Computed values

PBE predicts that WN (P63mc) has an average DOS within approximately ±0.2 eV of the Fermi level of 0.671 states/eV per atom.
PBE predicts that Fe3CoPdAu (Amm2) (at the lattice parameters of Fe3CoPdNi) has an average DOS within approximately ±0.2 eV of the Fermi level of 0.625 states/eV per atom, a spin polarization near E_F of -55.48 % and a largest atomic spin magnetic moment of 2.752 μ_B.
LDA gives L11 NiCu (R-3m) (uniaxial ε_[1-100] = -2.4%, ε_⊥ = 0) an average DOS within approximately ±0.2 eV of the Fermi level of 0.764 states/eV per atom, a mean magnitude of the group velocity on the Fermi surface of 3.834 10⁵ m/s and a strain energy of 9.033 meV atom⁻¹.
GFN1-xTB (tight binding) predicts that a free-standing 2D crystal of NbSSe (under an in-plane biaxial strain of +0.75%) has an average DOS within approximately ±0.2 eV of the Fermi level of 1.548 states/eV per atom, a strain energy of 1.006 meV atom⁻¹ and a mean in-plane stress (σ_xx + σ_yy)/2 (negative in compression) of 0.525 N/m.
PBE predicts that PtPdMg2 (C2/m) has an average DOS within approximately ±0.2 eV of the Fermi level of 0.403 states/eV per atom and a mean magnitude of the group velocity on the Fermi surface of 7.252 10⁵ m/s.
LDA predicts that TiNbSiGe (Pmmm) has an average DOS within approximately ±0.2 eV of the Fermi level of 0.565 states/eV per atom.
PBE gives Ni2B (I4/mcm) ((100) in-plane biaxial strain of -2%) an average DOS within approximately ±0.2 eV of the Fermi level of 0.637 states/eV per atom and a strain energy of 8.538 meV atom⁻¹.
PBE predicts that NiO (P42/mnm) (on the lattice of ZnO) has an average DOS within approximately ±0.2 eV of the Fermi level of 0.870 states/eV per atom, a spin polarization near E_F of -80.84 % and a largest atomic spin magnetic moment of 1.520 μ_B. Measurements on unstrained NiO (Fm-3m) find an ordered moment of 1.9 μB (for Ni).
PBE predicts that CoNi2Ge6 (I4/mmm) ((001) in-plane biaxial strain of -0.5%) has an average DOS within approximately ±0.2 eV of the Fermi level of 0.407 states/eV per atom, a strain energy of 0.369 meV atom⁻¹ and a mean in-plane normal stress in the tension-positive convention of -0.680 GPa.
vdW-DF gives layered perovskite Sr2MoO4 (I4/mmm) (+3% biaxial strain in the (001) plane) an average DOS within approximately ±0.2 eV of the Fermi level of 0.532 states/eV per atom.
PBE gives CrVBi2 (P-3m1) (+0.8% biaxial strain in the (0001) plane) an average DOS within approximately ±0.2 eV of the Fermi level of 0.895 states/eV per atom, a spin polarization near E_F of 57.07 % and a largest atomic spin magnetic moment of 3.004 μ_B.
r2SCAN gives SiC (Cm) an average DOS within approximately ±0.2 eV of the Fermi level of 0.096 states/eV per atom.
LAK gives NiAs-type PtBi (P63/mmc) an average DOS within approximately ±0.2 eV of the Fermi level of 0.431 states/eV per atom and a mean magnitude of the group velocity on the Fermi surface of 9.742 10⁵ m/s.
PBEsol predicts that BaPt5 (P6/mmm) ((0001) in-plane biaxial strain of +1.5%) has an average DOS within approximately ±0.2 eV of the Fermi level of 0.668 states/eV per atom.
optB88-vdW predicts that SnSbF (P-6m2) has an average DOS within approximately ±0.2 eV of the Fermi level of 0.577 states/eV per atom.
PBE gives InAlAsSb (Pmm2) (at p = 2 GPa) an average DOS within approximately ±0.2 eV of the Fermi level of 0.403 states/eV per atom.